First-principles data

crystal  symmetry  system  theory  remark  result  measured
SnCdSSe  -  atomically thin sheet, under an in-plane biaxial strain of +0.8%  SCAN  doubtful  E_vac − E_CBM 3.51 eV  -
hexagonal diamond (carbon)  -  +2% (0001) biaxial strain  LCBOP (force field)  -  lowest zone-center optical phonon frequency (negative if imaginary) 678.5 1/cm  -
HfGe₃O₈  Cmmm, orthorhombic  -3.6% equibiaxial strain in (001), other strain components zero  r²SCAN  -  E_strained − E_unstrained 49.29 meV atom⁻¹; mean in-plane normal stress in the tension-positive convention -23.20 GPa  -
3C-aluminum nitride  -  -  PBE+D3(BJ)  -  ν_VRH 0.247; estimated Vickers hardness (empirical correlation) 17.93 GPa; polycrystalline longitudinal sound velocity 10.44 km/s; transverse elastic wave velocity in the polycrystal 6.052 km/s; elastic Debye temperature θD 913.3 K  AlN (P63mc): Poisson's ratio = 0.26, longitudinal speed of sound = 10.72 km/s (typical polycrystalline ceramic, density 3.23 g/cm3), Debye temperature = 1150 K (298 K); AlN (phase not stated): Knoop hardness = 12 GPa (1 kg load); AlN (wurtzite, P63mc): transverse speed of sound = 6333 m/s
GeSb₂Te₄ (GST124)  I4̄m2, tetragonal  -  PBEsol  -  volumetric mass density 6.385 g cm⁻³; mean distance to the closest neighbouring atom 2.968 Å; length of lattice vector a 6.017 Å; lattice parameter c 11.88 Å; mean Ge-site bond distance (CN = 6) 2.977 Å  GeSb2Te4 (stable, layered, R-3m): density = 6.467 g/cm³ (calculated from lattice parameters)
SnGe4Si7  Cm  -  HSE06@PBE  -  computed electronic band gap 0.74 eV  -
Mg₂ZnO₃  P3̄m1, trigonal  +1% (0001) biaxial strain  PBEsol  -  electron effective mass 0.32 m_e  -
In8P3As5  Amm2  Amm2 order with 42% unlike pairs  SevenNet-0 (machine-learned potential)  -  cell volume per atom 28.3 A^3/atom  -
TiCu  P6₃/mmc, hexagonal  -  r²SCAN  -  computed electronic band gap 0.00 eV  -
R-phase bismuth ferrite  -  +3% (0001) biaxial strain  HSEsol  -  computed electronic band gap 3.16 eV  -
TaIrCo2  P4/mmm  at 5 GPa  PBEsol+SOC  -  electronic density of states near the Fermi level (within about 0.2 eV) 0.786 states/eV per atom; average vF 3.120 10⁵ m/s  -
Mg₂SnGeO₆  Cm, monoclinic  -0.8% (100) biaxial strain  PBEsol  -  cell volume per atom 11.7 A^3/atom  -
ordered In₀.₂₅Ga₀.₇₅N  P4̄m2, tetragonal  -  GFN1-xTB (tight binding)  -  cell volume per atom 13.9 A^3/atom  -
YGaN₂  P3̄m1, trigonal  -  PET-OMat-S (machine-learned potential)  -  lowest zone-center optical phonon frequency (negative if imaginary) -253.2 1/cm  -
LuSc₂N₃  Immm, orthorhombic  -  PBE  -  ΔHf -1.85 eV atom⁻¹  -
HgClI  P4̄m2, tetragonal  applied [100]–[001] shear of +1.5%  PBE+D3(BJ)  -  mean distance to the closest neighbouring atom 2.676 Å; shortest Hg–neighbor distance in the first coordination shell 2.528 Å; longest Hg bond length in the first coordination shell 2.844 Å  -
GeZn₆O₇  C2/m, monoclinic  -  PBE  -  computed electronic band gap 0.94 eV  -
HfNi5  F-43m  +1.5% shear strain between [110] and [001]  PBEsol  doubtful: the k-mesh, or the interpolation on it, may be too coarse  electronic density of states near the Fermi level (within about 0.2 eV) 1.103 states/eV per atom  -
ε-indium monoselenide  -  -1.5% (0001) biaxial strain  LDA  -  E_strained − E_unstrained 3.359 meV atom⁻¹; mean in-plane normal stress in the tension-positive convention -1.304 GPa  -
Ba₂SnTiO₆  Amm2, orthorhombic  +0.5% (001) biaxial strain  rigid-ion Morse (force field)  doubtful  E_strained − E_unstrained 0.685 meV atom⁻¹; mean in-plane normal stress in the tension-positive convention 1.609 GPa  -
GdInN₂  R3̄m, rhombohedral  +2% (0001) biaxial strain  PBE  -  length of lattice vector a 3.553 Å; lattice parameter c 16.06 Å; volumetric mass density 8.517 g cm⁻³; mean distance to the closest neighbouring atom 2.446 Å; shortest N–neighbor distance in the first coordination shell 2.443 Å; longest N bond length in the first coordination shell 2.455 Å  -
HgGa₂Te₄ (mercury gallium telluride)  I4̄, tetragonal  -  PBE  -  cell volume per atom 33.7 A^3/atom  -
Ag₂PdPbO₄  I4̄m2, tetragonal  4.5 GPa  PBEsol  -  cell volume per atom 12.8 A^3/atom  -
cubic Heusler Ni₂MnGa  -  -  PBE  -  length of lattice vector a 5.807 Å; volumetric mass density 8.210 g cm⁻³; mean distance to the closest neighbouring atom 2.514 Å  a = 5.825 Å (L2_1, 298 K), density = 8.1 g/cm³ (cubic austenite, single crystal, composition close to stoichiometric)